First-principles data

Compound & Case & Theory & Remark & Energy barrier for the surface reaction from the adsorbed initial state [eV] \\
\hline
the reaction CHC* → CH* + C* on Ir(111) precovered with 5.8 N per nm² & 1.03 nm² cell & rev-vdW-DF2 & this method missed its lab check on clean surfaces' barriers; the layer rearranges into a higher form than its reference, and a lower one may exist & 1.32 \\
reaction Ru(Me-amd)2(CO)2* → Ru(CH3NC(CH3)NCH2)(Me-amd)(CO)2* + H* on Ru(0001) precovered with 3.8 NH per nm² & 1.59 nm² cell, Me-amd: N,N'-dimethylacetamidinate & RPBE//rev-vdW-DF2 & the reactant is unbound in this method, so this means little & 0.56 \\
reaction Rh(EtCp)(cod)* → Rh(cyclo[C(CHCH3)CHCHCHCH])(cod)* + H* on Rh(111) precovered with 7.6 O per nm² & 1.57 nm² cell, cod: 1,5-cyclooctadiene & optB88-vdW//rev-vdW-DF2 & the same calculation in rev-vdW-DF2 missed its lab check on clean surfaces' barriers; includes a transfer of charge that depends on the cell, and is probably overstated; the layer has a lower arrangement that the search missed; the layer rearranges into a higher form than its reference, and a lower one may exist; the search may have missed a lower arrangement of the layer & 1.13 \\